First-principles data

rev-vdW-DF2//r²SCAN+rVV10 gives the etch step (*O)2SiF2 + COF2(g) → (*O)SiF3 + *OCOF (COF2 breaking the Si-O back bond; once the site has reacted with 1 HF) on amorphous SiO2 with 4.1 OH per nm² (at the Si that starts bonded to F at 1.57, F at 1.58, O at 1.59 and O at 1.61 Å, whose 1.61 Å bond breaks, 1.45 nm² cell) (remark: r2SCAN+rVV10 missed its lab check on barriers; one patch of a glass that a learned potential made; one site of one small amorphous model; the surface is metastable, as it has a lower form) an activation energy from the adsorbed state of 1.79 eV, a relative TS energy (separated reactants = 0) of 1.28 eV and a backward barrier of 1.79 eV. HSE06-D3(BJ)//r²SCAN+rVV10 predicts that the etch step SF6(g) → 3 F (each on 1 Si) + SF3 (on 1 Si) (SF6 breaking its S-F bond) on clean p(2×2)-reconstructed Si(100) surface with buckled dimers (surface area of 1.18 nm² per cell) (remark: not checked against measurements) has an activation energy from the adsorbed state of 0.71 eV, a transition-state energy vs. reactants at infinite separation of 0.44 eV, a barrier height for the reverse reaction of 8.57 eV and an overall activation energy, taken as the largest climb from any state to a later one of 0.71 eV.